Computed values

compound, symmetry, method, calculated VBM–CBM gap [eV]
CuHgI6Tl2, No. 12, HSE06 hybrid DFT, 1.1